DFT results

When half-Heusler PbNiHf is calculated with PBEsol, the shear modulus (Hill average) is 73.42 GPa, the Young's modulus (Hill average) is 185.5 GPa, the elastic constant C12 is 75.87 GPa, the elastic constant C44 is 67.93 GPa and the transverse speed of sound in a polycrystal is 2.389 km/s.
We ran MACE-MPA-0 (machine-learned potential) on ordered Sn0.25Si0.75 (space group R-3m) and found that its shear modulus (Hill average) is 30.63 GPa, its Young's modulus (Hill average) is 80.38 GPa, its elastic constant C11 is 120.4 GPa, its elastic constant C12 is 60.27 GPa, its elastic constant C13 is 42.42 GPa and its elastic constant C33 is 113.3 GPa.
When Mn2Ga2Ca4O11 (space group P4/mmm) is calculated with PET-OMat-S (machine-learned potential) (remark: not the ground state), the shear modulus (Hill average) is 66.48 GPa, the Young's modulus (Hill average) is 171.5 GPa, the elastic constant C11 is 293.9 GPa, the elastic constant C12 is 86.73 GPa, the elastic constant C13 is 65.72 GPa and the elastic constant C33 is 216.8 GPa.
We ran PET-MAD-S 1.6 (machine-learned potential) on K4CdAs2 (space group R-3m) and found that its shear modulus (Hill average) is 6.67 GPa, its Young's modulus (Hill average) is 17.63 GPa, its elastic constant C11 is 29.36 GPa, its elastic constant C12 is 10.54 GPa, its elastic constant C13 is 7.29 GPa and its elastic constant C33 is 39.91 GPa.
We ran PET-MAD-S 1.6 (machine-learned potential) on WZrTe4 (space group Pc) and found that its shear modulus (Hill average) is 20.94 GPa, its Young's modulus (Hill average) is 57.23 GPa, its Poisson's ratio (Hill average) is 0.367, its longitudinal speed of sound in a polycrystal is 3.574 km/s, its transverse speed of sound in a polycrystal is 1.639 km/s and its elastic Debye temperature is 181.3 K.
We ran PBE on ordered InP0.5As0.5 (space group P3m1) (remark: doubtful) and found that its shear modulus (Hill average) is 25.66 GPa, its Young's modulus (Hill average) is 66.34 GPa, its elastic constant C11 is 89.10 GPa, its elastic constant C12 is 41.51 GPa, its elastic constant C13 is 27.62 GPa and its elastic constant C33 is 108.0 GPa.
When rock-salt silver iodide is calculated with r2SCAN, the shear modulus (Hill average) is 11.93 GPa, the Young's modulus (Hill average) is 32.49 GPa, the elastic constant C11 is 57.74 GPa, the elastic constant C12 is 29.96 GPa and the elastic constant C44 is 10.77 GPa. Experiment gives AgI (β, P63mc) a shear modulus of 4.4 GPa and a Young's modulus of 12 GPa.
When InB6P2Sb5 (space group R3m) is calculated with MACE-MPA-0 (machine-learned potential), the shear modulus (Hill average) is 15.02 GPa, the Young's modulus (Hill average) is 40.95 GPa, the elastic constant C11 is 131.6 GPa, the elastic constant C12 is 57.86 GPa, the elastic constant C13 is 25.70 GPa and the elastic constant C33 is 46.16 GPa.
We ran MACE-MPA-0+D3(BJ) (machine-learned potential) on ScBiSTe2 (space group R3m) and found that its shear modulus (Hill average) is 19.34 GPa, its Young's modulus (Hill average) is 49.25 GPa, its elastic constant C11 is 69.60 GPa, its elastic constant C12 is 20.14 GPa, its elastic constant C13 is 23.90 GPa and its elastic constant C33 is 52.66 GPa.